Computed values

r²SCAN+rVV10 gives ZnN2O2F4 (space group P21/c) a formation energy of -1.19 eV/atom.

r²SCAN gives monoclinic Ba3LaAlSiO8 (space group Pc, monoclinic) a magnetic moment of 0.00 μB/atom.

r²SCAN+rVV10 gives osarsite (OsAsS) (space group P21/c, monoclinic) a density of 10.03 g/cm³, an energy above competing phases of 43 meV/atom and a cohesive energy of 5.32 eV/atom. Measurements on it find a density of 10.03 g/cm³ (arsenopyrite type, 298 K, X-ray density).

Boltzmann equation in r²SCAN gives monoclinic Ba3LaAlGeO8 (space group Pc, monoclinic) (temperature: 300) a mean lattice thermal conductivity at 300 K by the Boltzmann equation in r2SCAN of 1.34 W/(m K), a lattice thermal conductivity in its worst direction at 300 K by the Boltzmann equation in r2SCAN of 1.11 W/(m K), a ratio of the best direction's lattice thermal conductivity to the worst's at 300 K by the Boltzmann equation in r2SCAN of 1.32, a mean width of the phonons, as a share of their frequency, in r2SCAN at 300 K of 3.5 % and a share of the lattice thermal conductivity that is tunnelling between modes at 300 K by the Boltzmann equation in r2SCAN of 28.80 %.